Simulation summary

- Li5Bi (space group R32), (10-10) surface, 7.6 Å film: PBE density of states within about 0.2 eV of the Fermi level 0.343 states/eV per atom
- L10 NiPt (space group No. 123), (110) face, 11.5 Å thin film: PBE density of states within about 0.2 eV of the Fermi level 1.529 states/eV per atom, spin polarisation near the Fermi level -57.47 %, largest spin moment on one atom 0.779 μB
- monoclinic BiNi3Sn3 (space group No. 8), (010) face, 4.1 Å thin film: PBEsol density of states within about 0.2 eV of the Fermi level 0.697 states/eV per atom
- monoclinic HfRu4Si4Sr (space group No. 12), (010) face, 4.1 Å thin film: optB88-vdW density of states within about 0.2 eV of the Fermi level 0.811 states/eV per atom
- tetragonal IrO4Ti (space group No. 119): PBE density of states within about 0.2 eV of the Fermi level 0.596 states/eV per atom
- trigonal GaIn2Sb3 (space group No. 156): r²SCAN (remark: doubtful) density of states within about 0.2 eV of the Fermi level 0.014 states/eV per atom
- TiNiGa (space group P-62m), (10-10) surface, 17.4 Å film: PBEsol density of states within about 0.2 eV of the Fermi level 0.768 states/eV per atom
- InMg, film with its surfaces parallel to the (110) planes, ~9 Å thick ({100} of the parent cubic lattice): PBEsol density of states within about 0.2 eV of the Fermi level 0.480 states/eV per atom
- orthorhombic Ni2Pt (space group No. 71): PBE density of states within about 0.2 eV of the Fermi level 1.523 states/eV per atom, mean Fermi velocity 2.612 10⁵ m/s, spin polarisation near the Fermi level -72.25 %, largest spin moment on one atom 0.708 μB
- monoclinic Ge4MoV (space group No. 11), (100) face, 18.9 Å thin film: PBEsol density of states within about 0.2 eV of the Fermi level 0.636 states/eV per atom
- orthorhombic NiPtSi2 (space group No. 31): RPBE density of states within about 0.2 eV of the Fermi level 0.303 states/eV per atom
- MnNi2Si, film with its surfaces parallel to the (110) planes, thickness: approx. 8 Å: r²SCAN+rVV10 density of states within about 0.2 eV of the Fermi level 0.586 states/eV per atom, spin polarisation near the Fermi level -26.57 %, largest spin moment on one atom 4.089 μB
- orthorhombic MgPb (space group No. 51), (001) face, 21.4 Å thin film: PBEsol density of states within about 0.2 eV of the Fermi level 0.421 states/eV per atom
- orthorhombic FeNi4 (space group No. 71): LDA density of states within about 0.2 eV of the Fermi level 1.202 states/eV per atom, spin polarisation near the Fermi level -65.67 %, largest spin moment on one atom 2.452 μB
- MnFeCo2 (space group Immm), (010) surface, 6.1 Å film: PBEsol density of states within about 0.2 eV of the Fermi level 1.043 states/eV per atom, spin polarisation near the Fermi level -51.06 %, largest spin moment on one atom 3.502 μB
- IrCoGeSi (space group P21), (100) surface, 9.3 Å film: revPBE density of states within about 0.2 eV of the Fermi level 0.827 states/eV per atom
- monoclinic BN2Sc (space group No. 12), (001) face, 9.8 Å thin film: PBE density of states within about 0.2 eV of the Fermi level 0.136 states/eV per atom
- hcp Cu (space group No. 194), (0001) face, 4.1 Å thin film: PBE density of states within about 0.2 eV of the Fermi level 0.349 states/eV per atom
- Ta3Ge2Si4 (space group C2), (001) surface, 6.7 Å film: PBE density of states within about 0.2 eV of the Fermi level 0.803 states/eV per atom
- cubic MgNi (space group No. 221), (110) face, 12.8 Å thin film: PBEsol density of states within about 0.2 eV of the Fermi level 0.532 states/eV per atom
- CuAl2-type FeSn2, (101) face, 10.2 Å thin film: LDA (remark: not the ground state) density of states within about 0.2 eV of the Fermi level 0.746 states/eV per atom, spin polarisation near the Fermi level -37.82 %, largest spin moment on one atom 1.898 μB
- body-centered cubic Sr, (001) face, 7.0 Å thin film: PBEsol density of states within about 0.2 eV of the Fermi level 1.576 states/eV per atom
- orthorhombic Se (space group No. 55): r²SCAN+D4 density of states within about 0.2 eV of the Fermi level 0.474 states/eV per atom
- cubic Co2MnTi (space group No. 225), (110) face, 8.0 Å thin film: RPBE (remark: doubtful) density of states within about 0.2 eV of the Fermi level 0.671 states/eV per atom, spin polarisation near the Fermi level 0.23 %, largest spin moment on one atom 3.273 μB